First-principles data

With transition-state theory on rev-vdW-DF2//r2SCAN+rVV10 (no better than guessing on published processes), we obtain for the initial uptake of bis(cyclopentadienyl)dimethylhafnium after the inhibitor aniline (100 Pa; a full layer wherever it stays) on clean W(110) vs. a-Si3N4, σ(NH2) = 4.3 nm⁻², σ(NH) = 4.3 nm⁻² (at 10 Pa precursor) (remark: this method missed its lab check on sticking probabilities; first steps on ideal surfaces, not a film's selectivity; one patch of a glass that a learned potential made; the slab has a lower form; this approach missed its lab check on selectivity; uptake on W(110) is rough) a log10 of the uptake rate on W(110) over that on Si3N4 (150 °C) of 2.6, a log10 of the uptake rate on W(110) over that on Si3N4 (250 °C) of 1.9 and a log10 of the uptake rate on W(110) over that on Si3N4 (350 °C) of 1.5.